Calculated properties

DFT (r2SCAN) predicts that Ga2W2TiB4 (space group Immm, orthorhombic) has a shear modulus of 175 GPa and a Young modulus of 427 GPa.